DFT results

chalcopyrite CaGeN2(110) with an orthorhombic Ca2Si(001) overlayer
functional: r2SCAN+rVV10
work of separation: 1.41 J/m²
shortest distance across: 1.83 Å
interface dipole: -0.595 eV

tetragonal Ba3SiO5(110) with a cubic CaO(100) overlayer
functional: r2SCAN+rVV10
work of separation: 0.776 J/m²
shortest distance across: 2.31 Å
interface dipole: 0.481 eV

WC-type ZrTe(11-20) with a rutile RuO2(110) overlayer, lattice match 3
functional: r2SCAN+rVV10
work of separation: 3.54 J/m²
shortest distance across: 1.93 Å
contact potential: 1.82 eV

ilmenite-type CaSnO3(10-14) with a cubic NaCl(100) overlayer, lattice match 2
functional: r2SCAN+rVV10
work of separation: 0.506 J/m²
shortest distance across: 2.25 Å
interface dipole: -0.636 eV

P4/nmm HfSiS(001) on F-43m BeS(100)
functional: r2SCAN+rVV10
remark: this method failed a lab check: work of separation
work of separation: 0.778 J/m²

cubic RuAl(100) with a cubic NiAl(110) overlayer, lattice match 3
functional: r2SCAN+rVV10
work of separation: 4.46 J/m²
shortest distance across: 2.42 Å
contact potential: 0.311 eV

fluorite ThO2(111) with a cubic KMgF3(100) overlayer, lattice match 3
functional: r2SCAN+rVV10
work of separation: 0.765 J/m²
shortest distance across: 2.03 Å
interface dipole: -0.0716 eV

F-43m GaSb(110) on Fm-3m PbTe(100)
functional: r2SCAN+rVV10
work of separation: 0.321 J/m²
shortest distance across: 2.72 Å
interface dipole: 0.469 eV

tetragonal HfO2(001) with a rock-salt KF(100) overlayer
functional: r2SCAN+rVV10
work of separation: 0.504 J/m²
shortest distance across: 2.79 Å
interface dipole: -1.74 eV

P41212 SiO2(001) on Pca21 HfO2(100)
functional: r2SCAN+rVV10
work of separation: 3.21 J/m²
shortest distance across: 1.64 Å
interface dipole: 1.33 eV

Pnnm RuP2(101) on Pnnm OsP2(101)
functional: r2SCAN+rVV10
work of separation: 3.99 J/m²
shortest distance across: 2.37 Å
interface dipole: -0.00516 eV

wurtzite-structured BeO(11−20)–W(110) interface
functional: r2SCAN+rVV10
remark: this method failed a lab check: a work of adhesion's change between two substrates
work of separation: 1.23 J/m²
work of adhesion (at most twice the metal's surface energy): 1.23 J/m²
contact angle: 133 degrees

tetragonal PbTiO3(100) with a cubic NaCl(110) overlayer
functional: r2SCAN+rVV10
work of separation: 0.881 J/m²
shortest distance across: 2.40 Å
interface dipole: 0.888 eV

Fm-3m Ir(100) on P42/mnm RuO2(110), fit 3
functional: r2SCAN+rVV10
work of separation: 2.72 J/m²
shortest distance across: 1.86 Å
contact potential: 0.223 eV

cubic Xe(100) with a rhombohedral Ti8C5(01-12) overlayer
functional: r2SCAN+rVV10
remark: this method failed a lab check: work of separation
work of separation: 0.238 J/m²

rhombohedral Sr2NI(10-14) with a trigonal CaI2(0001) overlayer
functional: r2SCAN+rVV10
work of separation: 0.223 J/m²
shortest distance across: 3.56 Å
interface dipole: -0.265 eV

rhombohedral CdCl2(0001) with a cubic TmMg(111) overlayer
functional: r2SCAN+rVV10
remark: this method failed a lab check: work of separation
work of separation: 1.51 J/m²

Zr-ended orthorhombic perovskite-structured CaZrO3(010)–Ir(111) interface
functional: r2SCAN+rVV10
remark: this method failed a lab check: a work of adhesion's change between two substrates
work of separation: 1.73 J/m²
work of adhesion (at most twice the metal's surface energy): 1.73 J/m²
contact angle: 114 degrees

rock-salt LiF(100) with a rhombohedral LiPb(10-11) overlayer
functional: r2SCAN+rVV10
remark: this method failed a lab check: work of separation
work of separation: 0.248 J/m²

tetragonal BaTiO3(100) with a fcc Ag(100) overlayer
functional: r2SCAN+rVV10
remark: this method failed a lab check: work of separation
work of separation: 1.14 J/m²

perovskite YScO3(001) with a rutile CoF2(100) overlayer
functional: r2SCAN+rVV10
work of separation: 2.46 J/m²
shortest distance across: 1.91 Å
interface dipole: 1.69 eV

P42/mnm CoGa3(111) on P-3m1 TiS2(0001)
functional: r2SCAN+rVV10
remark: this method failed a lab check: work of separation
work of separation: 1.01 J/m²

β-ZrMo2O8(001) with a cubic BaO(100) overlayer
functional: r2SCAN+rVV10
work of separation: 0.952 J/m²
shortest distance across: 1.79 Å
interface dipole: -2.00 eV

orthorhombic SrZrO3(001) with a fcc Al(100) overlayer, lattice match 4
functional: r2SCAN+rVV10
remark: this method failed a lab check: work of separation
work of separation: 1.32 J/m²

rock-salt MgO(100) with an orthorhombic ScGe(001) overlayer
functional: r2SCAN+rVV10
remark: this method failed a lab check: work of separation
work of separation: 0.651 J/m²

monoclinic NdSe2(100) with a cubic PbS(100) overlayer
functional: r2SCAN+rVV10
work of separation: 0.863 J/m²
shortest distance across: 2.82 Å
interface dipole: -1.19 eV

rhombohedral B6P(01-12) with a cubic Ir(110) overlayer
functional: r2SCAN+rVV10
remark: this method failed a lab check: work of separation
work of separation: 4.06 J/m²

hexagonal Ti5Si3(0001) with a rhombohedral Y2C(0001) overlayer
functional: r2SCAN+rVV10
work of separation: 2.54 J/m²
shortest distance across: 2.91 Å
contact potential: -0.543 eV

tetragonal BaTiO3(100) with a cubic ZnSe2(100) overlayer
functional: r2SCAN+rVV10
work of separation: 0.481 J/m²
shortest distance across: 2.75 Å
interface dipole: -0.228 eV

orthorhombic BeSiN2(010) with a rhombohedral Al2O3(01-12) overlayer
functional: r2SCAN+rVV10
work of separation: 3.45 J/m²
shortest distance across: 1.68 Å
interface dipole: -1.15 eV

P21/m Pt6Si5(001) on P-3m1 MgCl2(0001)
functional: r2SCAN+rVV10
remark: this method failed a lab check: work of separation
work of separation: 0.302 J/m²

Fm-3m Rh(111) on Im-3m W(100), fit 4
functional: r2SCAN+rVV10
work of separation: 5.88 J/m²
shortest distance across: 2.46 Å
contact potential: 0.838 eV